Computed values

1. Co [P63/mmc], stretched along [0001], otherwise unconstrained: PBEsol distance between the Co-Co neighbours that the load stretches most (at 0% tensile strain) 2.439 Å, distance between the Co-Co neighbours that the load stretches most (at 1% tensile strain) 2.454 Å, distance between the Co-Co neighbours that the load stretches most (at 2.5% tensile strain) 2.476 Å, distance between the Co-Co neighbours that the load stretches most (at 5% tensile strain) 2.514 Å, distance between the Co-Co neighbours that the load stretches most (at 7.5% tensile strain) 2.552 Å, distance between the Co-Co neighbours that the load stretches most (at 10% tensile strain) 2.591 Å